Calculated properties

crystal	theory	remark	result
amorphous Ca0.7Al0.3O1.15 on 4H-SiC	r²SCAN with hybrid band edges	a learned potential made the glass; this method failed a lab check: barrier for electrons	band offset CBM(Ca$_{0.7}$Al$_{0.3}$O$_{1.15}$) − CBM(4H-SiC) 0.235 eV
Pnma Cr3C2(001) on Fdd2 Ba3P4(010)	r²SCAN+rVV10 with HSE06 band edges	this method failed a lab check: a barrier's change between two metals on one substrate	Schottky barrier Φ$_{n}$ 0.13 eV; Schottky barrier Φ$_{p}$ 0.94 eV
amorphous Si0.5Zr0.5O1.45N0.36 on InAs	r²SCAN with hybrid band edges	a learned potential made the glass; this method failed its lab check	band offset CBM(Si$_{0.5}$Zr$_{0.5}$O$_{1.45}$N$_{0.36}$) − CBM(InAs) 3.682 eV; band offset VBM(InAs) − VBM(Si$_{0.5}$Zr$_{0.5}$O$_{1.45}$N$_{0.36}$) 1.838 eV
1L SnO on an AuAl$_{2}$(111) electrode	r²SCAN+rVV10 with HSE06 band edges	the sheet didn't stay whole; this method failed a lab check: a barrier's change between two contacts, against spectra	Schottky barrier Φ$_{n}$ 1.614 eV; Schottky barrier Φ$_{p}$ 2.375 eV
Fm-3m Co2FeAl(100) on I-42m Ag2ZnSnS4(001)	r²SCAN+rVV10 with HSE06 band edges	this method failed a lab check: a barrier's change between two metals on one substrate	Schottky barrier Φ$_{n}$ 0.21 eV; Schottky barrier Φ$_{p}$ 1.12 eV
Fd-3m Fe3O4(110) on F-43m InP(110)	r²SCAN+rVV10 with HSE06 band edges	this method failed a lab check: a barrier's change between two metals on one substrate	Schottky barrier Φ$_{n}$ 0.79 eV; Schottky barrier Φ$_{p}$ 0.59 eV
ScPO$_{4}$(110) [I4$_{1}$/amd] covered by TiSb$_{2}$(110) [I4/mcm]	r²SCAN+rVV10 with HSE06 band edges	this method failed a lab check: a barrier's change between two metals on one substrate	Schottky barrier Φ$_{n}$ 1.91 eV; Schottky barrier Φ$_{p}$ 4.79 eV
MgIr$_{2}$/GaN(0001) metal-semiconductor junction	r²SCAN with HSE06 band edges	this method failed its lab check	Schottky barrier Φ$_{n}$ 0.00 eV; Schottky barrier Φ$_{p}$ 3.16 eV
PtS$_{2}$(0001) [P-3m1] covered by Hf$_{2}$Ge(112) [I4/mcm]	r²SCAN+rVV10 with HSE06 band edges	this method failed a lab check: a barrier's change between two metals on one substrate	Schottky barrier Φ$_{n}$ 0.76 eV; Schottky barrier Φ$_{p}$ 0.44 eV
Tl on β-Ga2O3(001)	r²SCAN with HSE06 band edges	this method failed its lab check	Schottky barrier Φ$_{n}$ 0.78 eV; Schottky barrier Φ$_{p}$ 3.40 eV
1L ZrSe$_{2}$ on a NbS$_{2}$ electrode	r²SCAN+rVV10 with HSE06 band edges	this method failed a lab check: a barrier's change between two contacts, against spectra	Schottky barrier Φ$_{n}$ 1.028 eV; Schottky barrier Φ$_{p}$ 0.014 eV
RbLuSe$_{2}$(10-14) [R-3m] covered by Ti$_{2}$C(110) [Fd-3m]	r²SCAN+rVV10 with HSE06 band edges	this method failed a lab check: a barrier's change between two metals on one substrate	Schottky barrier Φ$_{n}$ 0.92 eV; Schottky barrier Φ$_{p}$ 1.73 eV
monolayer phosphorene on Ta(110)	r²SCAN+rVV10 with HSE06 band edges	the sheet didn't stay whole; this method failed a lab check: a barrier's change between two contacts, against spectra	Schottky barrier Φ$_{n}$ 0.348 eV; Schottky barrier Φ$_{p}$ 1.17 eV
amorphous Ca$_{0.9}$Sc$_{0.1}$O$_{1.05}$ on Si	r²SCAN with hybrid band edges	a learned potential made the glass; this method failed its lab check	band offset CBM(Ca$_{0.9}$Sc$_{0.1}$O$_{1.05}$) − CBM(Si) 1.365 eV; band offset VBM(Si) − VBM(Ca$_{0.9}$Sc$_{0.1}$O$_{1.05}$) 2.49 eV
amorphous Al0.5Y0.5O1.09N0.27 on GaN	r²SCAN with hybrid band edges	a learned potential made the glass; this method failed a lab check: barrier for electrons	band offset CBM(Al$_{0.5}$Y$_{0.5}$O$_{1.09}$N$_{0.27}$) − CBM(GaN) 1.569 eV
TaIr/Cd$_{2}$SeTe(110) metal-semiconductor junction	r²SCAN with HSE06 band edges	this method failed its lab check	Schottky barrier Φ$_{n}$ -0.36 eV; Schottky barrier Φ$_{p}$ 1.46 eV
HfN/ZnO(10-10) metal-semiconductor junction	r²SCAN with HSE06 band edges	this method failed its lab check	Schottky barrier Φ$_{n}$ -0.20 eV; Schottky barrier Φ$_{p}$ 2.70 eV
Pnma Ni2Si(100) on P63mc CdS(11-20)	r²SCAN+rVV10 with HSE06 band edges	this method failed a lab check: a barrier's change between two metals on one substrate	Schottky barrier Φ$_{n}$ 0.24 eV; Schottky barrier Φ$_{p}$ 1.95 eV
TaC/6H-SiC(0001) metal-semiconductor junction	r²SCAN with HSE06 band edges	this method failed its lab check	Schottky barrier Φ$_{n}$ 0.03 eV; Schottky barrier Φ$_{p}$ 2.88 eV
RuAl on AlSb(110)	r²SCAN with HSE06 band edges	this method failed a lab check: a barrier's change between two contacts on one III–V crystal; this method failed a lab check: a barrier's change between two nitrides or other such compounds on Si or Ge	Schottky barrier Φ$_{n}$ 0.73 eV; Schottky barrier Φ$_{p}$ 0.84 eV
Y/InAlAs$_{2}$(001) metal-semiconductor junction	r²SCAN with HSE06 band edges	this method failed a lab check: a barrier's change between two contacts on one III–V crystal; this method failed a lab check: a barrier's change between two nitrides or other such compounds on Si or Ge	Schottky barrier Φ$_{n}$ 0.35 eV; Schottky barrier Φ$_{p}$ 1.01 eV
Ti$_{3}$Pd$_{5}$/AlGaSb$_{2}$(001) metal-semiconductor junction	r²SCAN with HSE06 band edges	this method failed its lab check	Schottky barrier Φ$_{n}$ 0.53 eV; Schottky barrier Φ$_{p}$ 0.32 eV
NbIr/InAs(110) metal-semiconductor junction	r²SCAN with HSE06 band edges	this method failed its lab check	Schottky barrier Φ$_{n}$ -0.46 eV; Schottky barrier Φ$_{p}$ 0.71 eV
InNbO$_{4}$(110) [P2/c] covered by SrMg(110) [Pm-3m]	r²SCAN+rVV10 with HSE06 band edges	this method failed a lab check: a barrier's change between two metals on one substrate	Schottky barrier Φ$_{n}$ 0.34 eV; Schottky barrier Φ$_{p}$ 4.53 eV
BaTiO$_{3}$(100) [P4mm] covered by ThTe(110) [Pm-3m]	r²SCAN+rVV10 with HSE06 band edges	this method failed a lab check: a barrier's change between two metals on one substrate	Schottky barrier Φ$_{n}$ -0.05 eV; Schottky barrier Φ$_{p}$ 3.34 eV
NaCl(001)/Au(111) interface	r²SCAN+rVV10 with HSE06 band edges	-	Schottky barrier Φ$_{n}$ 3.73 eV
SiSe$_{2}$(010) [Ibam] covered by Ru$_{2}$B$_{3}$(10-11) [P6$_{3}$/mmc]	r²SCAN+rVV10 with HSE06 band edges	this method failed a lab check: a barrier's change between two metals on one substrate	Schottky barrier Φ$_{n}$ 0.88 eV; Schottky barrier Φ$_{p}$ 1.77 eV
CeO$_{2}$(111) [Fm-3m] covered by PtSe$_{2}$(0001) [P-3m1]	r²SCAN+rVV10 with HSE06 band edges	this method failed a lab check: a barrier's change between two metals on one substrate	Schottky barrier Φ$_{n}$ 1.42 eV; Schottky barrier Φ$_{p}$ 2.06 eV
Ta$_{2}$O$_{5}$(100)/V(110) interface	r²SCAN+rVV10 with HSE06 band edges	-	Schottky barrier Φ$_{n}$ 0.35 eV
Sb$_{2}$S$_{3}$(100) [Pnma] covered by FeCo(110) [Pm-3m]	r²SCAN+rVV10 with HSE06 band edges	this method failed a lab check: a barrier's change between two metals on one substrate	Schottky barrier Φ$_{n}$ 0.80 eV; Schottky barrier Φ$_{p}$ 0.98 eV
Mg$_{2}$Ge(110) [Fm-3m] covered by YbIn(110) [Pm-3m]	r²SCAN+rVV10 with HSE06 band edges	this method failed a lab check: a barrier's change between two metals on one substrate	Schottky barrier Φ$_{n}$ -0.03 eV; Schottky barrier Φ$_{p}$ 0.45 eV
HfSiO$_{4}$(100)/Ca(001) interface	r²SCAN+rVV10 with HSE06 band edges	-	Schottky barrier Φ$_{n}$ 1.44 eV